First-principles data

Within DFT-r2SCAN, an O atom (neighbours Zn at 1.99 Å (which has 5 O), In at 2.03 Å (5 O), In at 2.05 Å (5 O); 1.57 Å from the defect) at an O vacancy (charge +1; the missing O was bonded to 3 In and 1 Ga; nearest metals In at 2.0 Å, In at 2.1 Å, In at 2.4 Å, Ga at 2.4 Å and Ga at 2.9 Å) in InGaZnO4 in the amorphous phase (remark: not checked against measurements; a learned potential made the glass; this form is never the stable one in HSE06) is found to have a one-third of the trace of the ¹⁷O hyperfine tensor of -57.7 MHz, a ¹⁷O hyperfine principal value (smallest in magnitude) of -46.4 MHz, a principal ¹⁷O HFCC (middle in magnitude) of -46.6 MHz and a ¹⁷O hyperfine principal value (largest in magnitude) of -80.2 MHz. An O atom (neighbours Ga at 1.84 Å (which has 3 O), Ga at 1.87 Å (4 O), Zn at 2.09 Å (5 O); 2.57 Å from the defect) at an O vacancy (charge +1; the missing O was bonded to 2 Ga and 2 Zn; nearest metals Zn at 1.9 Å, Ga at 2.0 Å, Ga at 2.5 Å, Zn at 2.6 Å and Zn at 3.1 Å) in amorphous Ga-Zn oxide (Ga:Zn = 1:1) was studied in DFT-r2SCAN (remark: not checked against measurements; a learned potential made the glass; this form is never the stable one in HSE06), where its one-third of the trace of the ¹⁷O hyperfine tensor equals -58.5 MHz, its ¹⁷O hyperfine principal value (smallest in magnitude) equals -50.4 MHz, its principal ¹⁷O HFCC (middle in magnitude) equals -50.9 MHz and its ¹⁷O hyperfine principal value (largest in magnitude) equals -74.2 MHz. An O atom (neighbours Ga at 1.91 Å (which has 3 O), Zn at 1.95 Å (4 O), In at 2.37 Å (5 O), In at 2.38 Å (5 O); 2.19 Å from the defect) at an O vacancy (charge +1; the missing O was bonded to 2 In and 2 Ga; nearest metals Ga at 1.8 Å, Ga at 2.1 Å, In at 2.2 Å, In at 2.5 Å and Zn at 3.3 Å) in amorphous phase of In-Ga-Zn-O with 2:3:1 cation stoichiometry was studied in LAK on r2SCAN geometries (remark: not checked against measurements; a learned potential made the glass; this form is never the stable one in HSE06), where its one-third of the trace of the ¹⁷O hyperfine tensor equals -99.0 MHz, its ¹⁷O hyperfine principal value (smallest in magnitude) equals -85.0 MHz, its principal ¹⁷O HFCC (middle in magnitude) equals -86.0 MHz and its ¹⁷O hyperfine principal value (largest in magnitude) equals -126 MHz. Within HSE06 on r2SCAN geometries, an O atom (neighbours Zn at 1.83 Å (which has 2 O), Zn at 1.92 Å (4 O), Zn at 2.00 Å (4 O), Zn at 2.48 Å (4 O); 4.19 Å from the defect) at an O vacancy holding one H (charge 0; as H on metal; the missing O was bonded to 2 Ga and 1 Zn; nearest metals Ga at 1.8 Å, Zn at 2.0 Å, Ga at 2.4 Å, Zn at 2.5 Å and Zn at 3.1 Å) in amorphous phase of In-Ga-Zn-O with 1:3:6 cation stoichiometry (remark: not checked against measurements; a learned potential made the glass; it may ionize in a larger cell; this form is never the stable one in HSE06) is found to have a one-third of the trace of the ¹⁷O hyperfine tensor of -53.5 MHz, a ¹⁷O hyperfine principal value (smallest in magnitude) of -42.7 MHz, a principal ¹⁷O HFCC (middle in magnitude) of -43.2 MHz and a ¹⁷O hyperfine principal value (largest in magnitude) of -74.6 MHz. An O atom (neighbours Zn at 1.97 Å (which has 5 O), In at 2.06 Å (3 O), In at 2.28 Å (6 O); 3.36 Å from the defect) at an O vacancy (charge +1; the missing O was bonded to 2 In and 2 Zn; nearest metals In at 1.8 Å, In at 2.3 Å, Zn at 2.5 Å, Zn at 2.9 Å and Zn at 2.9 Å) in amorphous indium-zinc oxide (1:3 In:Zn) was studied in LAK on r2SCAN geometries (remark: not checked against measurements; a learned potential made the glass; it may ionize in a larger cell; this form is never the stable one in HSE06), where its one-third of the trace of the ¹⁷O hyperfine tensor equals -48.0 MHz, its ¹⁷O hyperfine principal value (smallest in magnitude) equals -33.9 MHz, its principal ¹⁷O HFCC (middle in magnitude) equals -34.4 MHz and its ¹⁷O hyperfine principal value (largest in magnitude) equals -75.7 MHz. Within LAK on r2SCAN geometries, an O atom (neighbours Ga at 1.83 Å (which has 4 O), Ga at 1.87 Å (3 O), Ga at 1.92 Å (4 O); 3.03 Å from the defect) at an O vacancy (charge +1; the missing O was bonded to 2 In and 2 Ga; nearest metals Ga at 1.8 Å, In at 2.1 Å, In at 2.2 Å, Ga at 2.5 Å and Ga at 3.8 Å) in amorphous indium-gallium oxide (1:2 In:Ga) (remark: not checked against measurements; a learned potential made the glass; this form is never the stable one in HSE06) is found to have a one-third of the trace of the ¹⁷O hyperfine tensor of -41.6 MHz, a ¹⁷O hyperfine principal value (smallest in magnitude) of -26.9 MHz, a principal ¹⁷O HFCC (middle in magnitude) of -27.2 MHz and a ¹⁷O hyperfine principal value (largest in magnitude) of -70.6 MHz. An O atom (neighbours Ga at 1.86 Å (which has 4 O), Ga at 1.93 Å (5 O), In at 2.04 Å (5 O); 2.59 Å from the defect) at interstitial H (charge 0; as unbonded H; nearest metals Ga at 2.2 Å, Ga at 2.9 Å, Ga at 3.0 Å, Ga at 3.1 Å and Ga at 3.1 Å) in amorphous indium-gallium oxide (1:5 In:Ga) was studied in LAK on r2SCAN geometries (remark: a learned potential made the glass; this form is never the stable one in HSE06), where its one-third of the trace of the ¹⁷O hyperfine tensor equals -9.7 MHz, its ¹⁷O hyperfine principal value (smallest in magnitude) equals -3.2 MHz, its principal ¹⁷O HFCC (middle in magnitude) equals -3.6 MHz and its ¹⁷O hyperfine principal value (largest in magnitude) equals -22.3 MHz. Within LAK on r2SCAN geometries, an O atom (neighbours Ga at 1.84 Å (which has 4 O), Ga at 1.87 Å (3 O), Zn at 2.00 Å (4 O); 2.95 Å from the defect) at an O vacancy (charge +1; the missing O was bonded to 2 Ga and 2 Zn; nearest metals Zn at 1.4 Å, Ga at 1.8 Å, Zn at 2.3 Å, Ga at 2.3 Å and Ga at 3.4 Å) in amorphous In-Ga-Zn oxide (In:Ga:Zn = 1:3:2) (remark: not checked against measurements; a learned potential made the glass; this form is never the stable one in HSE06) is found to have a one-third of the trace of the ¹⁷O hyperfine tensor of -48.2 MHz, a ¹⁷O hyperfine principal value (smallest in magnitude) of -37.7 MHz, a principal ¹⁷O HFCC (middle in magnitude) of -37.8 MHz and a ¹⁷O hyperfine principal value (largest in magnitude) of -69.2 MHz. Within HSE06 on r2SCAN geometries, an O atom (neighbours In at 2.07 Å (which has 4 O), In at 2.13 Å (4 O), In at 2.40 Å (6 O); 2.1 Å from the defect) at an O vacancy (charge +1; the missing O was bonded to 4 In; nearest metals In at 1.9 Å, In at 2.1 Å, In at 2.3 Å, In at 2.8 Å and Zn at 3.8 Å) in amorphous In-Ga-Zn oxide (In:Ga:Zn = 3:1:1) (remark: not checked against measurements; a learned potential made the glass; the structure isn't a minimum in HSE06; this form is never the stable one in HSE06) is found to have a one-third of the trace of the ¹⁷O hyperfine tensor of -53.4 MHz, a ¹⁷O hyperfine principal value (smallest in magnitude) of -39.3 MHz, a principal ¹⁷O HFCC (middle in magnitude) of -39.5 MHz and a ¹⁷O hyperfine principal value (largest in magnitude) of -81.3 MHz. Within LAK on r2SCAN geometries, an O atom (neighbours Zn at 1.81 Å (which has 3 O), Zn at 1.97 Å (4 O), In at 2.08 Å (4 O); 3.97 Å from the defect) at an O vacancy holding one H (charge 0; as H on metal; the missing O was bonded to 3 In and 1 Zn; nearest metals Zn at 1.9 Å, In at 2.2 Å, In at 2.8 Å, In at 3.4 Å and Zn at 3.8 Å) in amorphous In-Ga-Zn oxide (In:Ga:Zn = 1:1:2) (remark: not checked against measurements; a learned potential made the glass; this form is never the stable one in HSE06) is found to have a one-third of the trace of the ¹⁷O hyperfine tensor of -55.5 MHz, a ¹⁷O hyperfine principal value (smallest in magnitude) of -35.0 MHz, a principal ¹⁷O HFCC (middle in magnitude) of -35.0 MHz and a ¹⁷O hyperfine principal value (largest in magnitude) of -96.5 MHz. An O atom (neighbours Ga at 1.84 Å (which has 4 O), Ga at 1.92 Å (5 O), Ga at 1.93 Å (3 O); 2.7 Å from the defect) at an O vacancy (charge +1; the missing O was bonded to 3 Ga; nearest metals Ga at 1.9 Å, Ga at 2.3 Å, Ga at 2.5 Å, Ga at 2.7 Å and Ga at 2.9 Å) in Ga2O3 in the amorphous phase was studied in HSE06 on r2SCAN geometries (remark: not checked against measurements; a learned potential made the glass; the structure isn't a minimum in HSE06; this form is never the stable one in HSE06), where its one-third of the trace of the ¹⁷O hyperfine tensor equals -129 MHz, its ¹⁷O hyperfine principal value (smallest in magnitude) equals -118 MHz, its principal ¹⁷O HFCC (middle in magnitude) equals -119 MHz and its ¹⁷O hyperfine principal value (largest in magnitude) equals -150 MHz. Within HSE06 on r2SCAN geometries, an O atom (neighbours Ga at 1.86 Å (which has 4 O), Ga at 1.92 Å (3 O), Ga at 1.92 Å (4 O); 2.67 Å from the defect) at an O vacancy (charge +1; the missing O was bonded to 1 In and 2 Ga; nearest metals In at 1.4 Å, Ga at 1.8 Å, Ga at 3.2 Å, Ga at 3.3 Å and Ga at 3.4 Å) in amorphous phase of In-Ga-Zn-O with 1:4:1 cation stoichiometry (remark: not checked against measurements; a learned potential made the glass; this form is never the stable one in HSE06) is found to have a one-third of the trace of the ¹⁷O hyperfine tensor of -47.9 MHz, a ¹⁷O hyperfine principal value (smallest in magnitude) of -36.8 MHz, a principal ¹⁷O HFCC (middle in magnitude) of -37.1 MHz and a ¹⁷O hyperfine principal value (largest in magnitude) of -69.9 MHz. Within DFT-r2SCAN, an O atom (neighbours Ga at 1.89 Å (which has 5 O), Ga at 1.91 Å (3 O), Ga at 2.03 Å (5 O), Zn at 2.38 Å (5 O); 2.5 Å from the defect) at an O vacancy holding two H (charge +1; as H2; the missing O was bonded to 3 Ga; nearest metals Ga at 1.7 Å, Ga at 2.6 Å, Ga at 2.8 Å, Ga at 2.9 Å and Ga at 3.4 Å) in amorphous gallium-zinc oxide (5:1 Ga:Zn) (remark: not checked against measurements; a learned potential made the glass; this form is never the stable one in HSE06) is found to have a one-third of the trace of the ¹⁷O hyperfine tensor of -66.1 MHz, a ¹⁷O hyperfine principal value (smallest in magnitude) of -55.7 MHz, a principal ¹⁷O HFCC (middle in magnitude) of -56.3 MHz and a ¹⁷O hyperfine principal value (largest in magnitude) of -86.3 MHz. An O atom (neighbours Ga at 1.85 Å (which has 4 O), Ga at 1.88 Å (4 O), Zn at 2.05 Å (5 O); 2.89 Å from the defect) at an O vacancy holding one H (charge 0; as H on metal; the missing O was bonded to 1 In and 2 Ga; nearest metals In at 1.7 Å, Ga at 1.8 Å, In at 2.7 Å, Ga at 2.8 Å and Ga at 3.3 Å) in amorphous phase of In-Ga-Zn-O with 1:2:1 cation stoichiometry was studied in LAK on r2SCAN geometries (remark: not checked against measurements; a learned potential made the glass; it may ionize in a larger cell; this form is never the stable one in HSE06), where its one-third of the trace of the ¹⁷O hyperfine tensor equals -103 MHz, its ¹⁷O hyperfine principal value (smallest in magnitude) equals -91.0 MHz, its principal ¹⁷O HFCC (middle in magnitude) equals -92.0 MHz and its ¹⁷O hyperfine principal value (largest in magnitude) equals -125 MHz. Within DFT-r2SCAN, an O atom (neighbours Ga at 1.85 Å (which has 3 O), Ga at 1.87 Å (4 O), Ga at 1.99 Å (5 O); 3.48 Å from the defect) at an O vacancy (charge +1; the missing O was bonded to 2 Ga and 1 Zn; nearest metals Ga at 1.8 Å, Zn at 2.4 Å, Ga at 3.0 Å, Ga at 3.1 Å and Ga at 3.2 Å) in amorphous Ga-Zn oxide (Ga:Zn = 2:1) (remark: not checked against measurements; a learned potential made the glass; this form is never the stable one in HSE06) is found to have a one-third of the trace of the ¹⁷O hyperfine tensor of -57.1 MHz, a ¹⁷O hyperfine principal value (smallest in magnitude) of -46.9 MHz, a principal ¹⁷O HFCC (middle in magnitude) of -47.2 MHz and a ¹⁷O hyperfine principal value (largest in magnitude) of -77.2 MHz. An O atom (neighbours In at 2.12 Å (which has 4 O), In at 2.13 Å (6 O), In at 2.15 Å (5 O); 2.91 Å from the defect) at an O vacancy (charge +1; the missing O was bonded to 1 In and 3 Zn; nearest metals Zn at 2.0 Å, In at 2.0 Å, Zn at 2.3 Å, Zn at 2.4 Å and Zn at 3.6 Å) in amorphous indium-zinc oxide (1:5 In:Zn) was studied in LAK on r2SCAN geometries (remark: not checked against measurements; a learned potential made the glass; this form is never the stable one in HSE06), where its one-third of the trace of the ¹⁷O hyperfine tensor equals -42.4 MHz, its ¹⁷O hyperfine principal value (smallest in magnitude) equals -29.8 MHz, its principal ¹⁷O HFCC (middle in magnitude) equals -30.2 MHz and its ¹⁷O hyperfine principal value (largest in magnitude) equals -67.1 MHz. An O atom (neighbours Zn at 1.99 Å (which has 4 O), Zn at 2.00 Å (4 O), In at 2.06 Å (5 O), In at 2.12 Å (5 O); 2.47 Å from the defect) at an O vacancy holding two H (charge +1; as two H on metals; the missing O was bonded to 3 In and 1 Zn; nearest metals In at 2.2 Å, In at 2.2 Å, In at 2.5 Å, Zn at 2.6 Å and In at 3.3 Å) in amorphous indium-zinc oxide (2:1 In:Zn) was studied in HSE06 on r2SCAN geometries (remark: a learned potential made the glass; the structure isn't a minimum in HSE06; this form is never the stable one in HSE06), where its one-third of the trace of the ¹⁷O hyperfine tensor equals -25.3 MHz, its ¹⁷O hyperfine principal value (smallest in magnitude) equals -5.8 MHz, its principal ¹⁷O HFCC (middle in magnitude) equals -6.2 MHz and its ¹⁷O hyperfine principal value (largest in magnitude) equals -63.9 MHz. Within LAK on r2SCAN geometries, an O atom (neighbours Ga at 1.84 Å (which has 3 O), Zn at 1.88 Å (4 O), Zn at 1.88 Å (4 O); 3.22 Å from the defect) at an O vacancy holding one H (charge 0; as H on metal; the missing O was bonded to 3 Ga; nearest metals Ga at 1.7 Å, Ga at 1.9 Å, Ga at 2.1 Å, Zn at 2.6 Å and Zn at 3.4 Å) in amorphous Ga-Zn oxide (Ga:Zn = 1:2) (remark: not checked against measurements; a learned potential made the glass; it may ionize in a larger cell; this form is never the stable one in HSE06) is found to have a one-third of the trace of the ¹⁷O hyperfine tensor of -51.1 MHz, a ¹⁷O hyperfine principal value (smallest in magnitude) of -39.8 MHz, a principal ¹⁷O HFCC (middle in magnitude) of -40.0 MHz and a ¹⁷O hyperfine principal value (largest in magnitude) of -73.5 MHz. Within LAK on r2SCAN geometries, an O atom (neighbours Zn at 1.98 Å (which has 4 O), Zn at 2.02 Å (3 O), Zn at 2.02 Å (4 O), In at 2.17 Å (6 O); 2.92 Å from the defect) at an O vacancy (charge +1; the missing O was bonded to 1 In and 2 Zn; nearest metals Zn at 1.7 Å, Zn at 2.0 Å, In at 2.4 Å, In at 3.4 Å and Zn at 3.6 Å) in amorphous indium-zinc oxide (1:1 In:Zn) (remark: not checked against measurements; a learned potential made the glass; the structure isn't a minimum in HSE06; it may ionize in a larger cell; this form is never the stable one in HSE06) is found to have a one-third of the trace of the ¹⁷O hyperfine tensor of -29.7 MHz, a ¹⁷O hyperfine principal value (smallest in magnitude) of -23.7 MHz, a principal ¹⁷O HFCC (middle in magnitude) of -23.9 MHz and a ¹⁷O hyperfine principal value (largest in magnitude) of -41.5 MHz. An O atom (neighbours Ga at 1.87 Å (which has 3 O), Zn at 2.00 Å (4 O), In at 2.22 Å (6 O); 2.89 Å from the defect) at an O vacancy (charge +1; the missing O was bonded to 1 In, 1 Ga and 1 Zn; nearest metals Ga at 1.8 Å, Zn at 2.1 Å, In at 2.4 Å, Zn at 3.3 Å and Zn at 3.8 Å) in amorphous In-Ga-Zn oxide (In:Ga:Zn = 5:1:6) was studied in LAK on r2SCAN geometries (remark: not checked against measurements; a learned potential made the glass; it may ionize in a larger cell; this form is never the stable one in HSE06), where its one-third of the trace of the ¹⁷O hyperfine tensor equals -66.2 MHz, its ¹⁷O hyperfine principal value (smallest in magnitude) equals -55.7 MHz, its principal ¹⁷O HFCC (middle in magnitude) equals -56.1 MHz and its ¹⁷O hyperfine principal value (largest in magnitude) equals -86.7 MHz. Within DFT-r2SCAN, an O atom (neighbours Zn at 2.06 Å (which has 4 O), In at 2.11 Å (5 O), In at 2.12 Å (5 O), In at 2.40 Å (6 O); 3.09 Å from the defect) at an O vacancy (charge +1; the missing O was bonded to 3 In and 1 Zn; nearest metals In at 2.1 Å, Zn at 2.2 Å, In at 2.3 Å, In at 2.5 Å and Ga at 3.3 Å) in amorphous phase of In-Ga-Zn-O with 2:1:1 cation stoichiometry (remark: not checked against measurements; a learned potential made the glass; it may ionize in a larger cell; this form is never the stable one in HSE06) is found to have a one-third of the trace of the ¹⁷O hyperfine tensor of -56.1 MHz, a ¹⁷O hyperfine principal value (smallest in magnitude) of -49.0 MHz, a principal ¹⁷O HFCC (middle in magnitude) of -49.1 MHz and a ¹⁷O hyperfine principal value (largest in magnitude) of -70.3 MHz. An O atom (neighbours Zn at 1.96 Å (which has 4 O), Zn at 2.01 Å (4 O), In at 2.09 Å (4 O), In at 2.35 Å (5 O); 2.66 Å from the defect) at an O vacancy (charge +1; the missing O was bonded to 2 In and 2 Zn; nearest metals In at 2.0 Å, Zn at 2.1 Å, In at 2.2 Å, Zn at 2.9 Å and Zn at 3.5 Å) in amorphous indium-zinc oxide (1:2 In:Zn) was studied in DFT-r2SCAN (remark: not checked against measurements; a learned potential made the glass; it may ionize in a larger cell; this form is never the stable one in HSE06), where its one-third of the trace of the ¹⁷O hyperfine tensor equals -50.7 MHz, its ¹⁷O hyperfine principal value (smallest in magnitude) equals -44.0 MHz, its principal ¹⁷O HFCC (middle in magnitude) equals -44.3 MHz and its ¹⁷O hyperfine principal value (largest in magnitude) equals -63.9 MHz. Within LAK on r2SCAN geometries, an O atom (neighbours Ga at 1.89 Å (which has 3 O), Ga at 1.93 Å (5 O), Ga at 1.94 Å (4 O); 3.05 Å from the defect) at an O vacancy (charge +1; the missing O was bonded to 3 Ga; nearest metals Ga at 1.8 Å, Ga at 2.5 Å, Ga at 2.7 Å, In at 3.0 Å and Ga at 3.3 Å) in amorphous indium-gallium oxide (1:1 In:Ga) (remark: not checked against measurements; a learned potential made the glass; it may ionize in a larger cell; this form is never the stable one in HSE06) is found to have a one-third of the trace of the ¹⁷O hyperfine tensor of -73.6 MHz, a ¹⁷O hyperfine principal value (smallest in magnitude) of -66.1 MHz, a principal ¹⁷O HFCC (middle in magnitude) of -66.3 MHz and a ¹⁷O hyperfine principal value (largest in magnitude) of -88.5 MHz. An O atom (neighbours Zn at 2.02 Å (which has 4 O), Zn at 2.07 Å (4 O), In at 2.16 Å (4 O), In at 2.19 Å (5 O); 2.82 Å from the defect) at an O vacancy (charge +1; the missing O was bonded to 2 In and 2 Zn; nearest metals In at 2.0 Å, Zn at 2.2 Å, Zn at 2.6 Å, In at 3.2 Å and In at 3.5 Å) in amorphous phase of In-Ga-Zn-O with 4:2:3 cation stoichiometry was studied in DFT-r2SCAN (remark: not checked against measurements; a learned potential made the glass; it may ionize in a larger cell; this form is never the stable one in HSE06), where its one-third of the trace of the ¹⁷O hyperfine tensor equals -101 MHz, its ¹⁷O hyperfine principal value (smallest in magnitude) equals -90.0 MHz, its principal ¹⁷O HFCC (middle in magnitude) equals -90.0 MHz and its ¹⁷O hyperfine principal value (largest in magnitude) equals -122 MHz. An O atom (neighbours Ga at 1.80 Å (which has 3 O), In at 2.20 Å (6 O), In at 2.22 Å (6 O); 2.91 Å from the defect) at an O vacancy (charge +1; the missing O was bonded to 1 In and 2 Ga; nearest metals Ga at 1.7 Å, In at 2.1 Å, Ga at 2.4 Å, Ga at 2.7 Å and Ga at 3.5 Å) in amorphous indium-gallium oxide (3:1 In:Ga) was studied in LAK on r2SCAN geometries (remark: not checked against measurements; a learned potential made the glass; this form is never the stable one in HSE06), where its one-third of the trace of the ¹⁷O hyperfine tensor equals -55.4 MHz, its ¹⁷O hyperfine principal value (smallest in magnitude) equals -34.8 MHz, its principal ¹⁷O HFCC (middle in magnitude) equals -35.5 MHz and its ¹⁷O hyperfine principal value (largest in magnitude) equals -96.0 MHz.